Task: estimate the DFT (LDA) result for hexagonal CaGaAsO [P6$_3$mc, no. 186] ([0001], [1$\bar{1}$00] shear strain component = +2.25%).
Answer: directionally averaged hole effective mass (harmonic mean) 0.194 m_0